Simulation summary

r2SCAN+rVV10 predicts that a short-circuited TiN(111)/Al0.67Sc0.33N(0001)/TiN(111) capacitor with a wurtzite film and Ti-terminated electrodes (8 cation planes thick, ordered alloy with zigzag chains of the rarer cation, rock-salt TiN strained to fit the film, abrupt single-domain model, with 1/3 N removed and 1/3 O added for each outermost cation at its top interface, polarized toward the top interface, at the interface that the polarization points away from) (remark: not checked against measurements; the electrode is strained by up to 5.6%) has a d(outermost film cations–first electrode plane) of 2.46 Å, a corrugation of the electrode plane nearest the film of 0.08 Å, a net charge of the nearer electrode half by Bader partitioning, normalised to interface area of 5.71 e/nm², a Bader atomic charge averaged over the film's outermost N atoms of -2.18 e and a z(outermost N) − z(outermost cations) in the film (z pointing outward) of 0.84 Å.
r2SCAN+rVV10 gives a ferroelectric Pca2_1 Hf0.5Zr0.5O2(001) film sandwiched between W(110) electrodes under short-circuit conditions (8 cation planes thick, ordered alloy, bcc W strained to fit the film, single domain, polarization counted from cubic fluorite, with Ge in place of all the outermost cations at its top interface, polarized toward the top interface, at the interface that the polarization points toward) (remark: not checked against measurements; an interface reacted) a d(outermost film cations–first electrode plane) of 2.39 Å, a corrugation of the electrode plane nearest the film of 0.31 Å, a net charge of the nearer electrode half by Bader partitioning, normalised to interface area of 5.22 e/nm², a Bader atomic charge averaged over the film's outermost O atoms of -1.18 e and a z(outermost O) − z(outermost cations) in the film (z pointing outward) of 1.18 Å.
r2SCAN+rVV10 gives a shorted capacitor of wurtzite Al0.67Sc0.33N (0001) between Mo(110) electrodes (8 cation planes thick, ordered alloy with zigzag chains of the rarer cation, bcc Mo strained to fit the film, single domain, with Si in place of all the outermost cations at its top interface, polarized toward the top interface, at the interface that the polarization points away from) (remark: not checked against measurements) a d(outermost film cations–first electrode plane) of 2.55 Å, a corrugation of the electrode plane nearest the film of 0.29 Å, a net charge of the nearer electrode half by Bader partitioning, normalised to interface area of 3.43 e/nm², a Bader atomic charge averaged over the film's outermost N atoms of -2.01 e and a z(outermost N) − z(outermost cations) in the film (z pointing outward) of 0.88 Å.
r2SCAN+rVV10 predicts that a shorted capacitor of tetragonal (P4mm) BaTiO3 (001) on SrO-ended SrRuO3(001) and under SrO-ended SrVO3(001) (17 cation planes thick, ending in TiO2, cubic perovskite SrRuO3 and cubic perovskite SrVO3 strained to fit the film, abrupt single-domain model, polarized away from the top interface, reached by spontaneous reversal from the opposite polarity, at the interface that the polarization points toward) (remark: not checked against measurements) has a d(outermost film cations–first electrode plane) of 1.87 Å, a corrugation of the electrode plane nearest the film of 0.11 Å, a net charge of the nearer electrode half by Bader partitioning, normalised to interface area of 0.57 e/nm², a Bader atomic charge averaged over the film's outermost O atoms of -1.32 e and a z(outermost O) − z(outermost cations) in the film (z pointing outward) of -0.09 Å.